DFT results

TiSn₂S₆, freestanding sheet
functional: DFT (r2SCAN)
remark: doubtful: it includes the strain energy of another functional's geometry
E_f: -0.78 eV per atom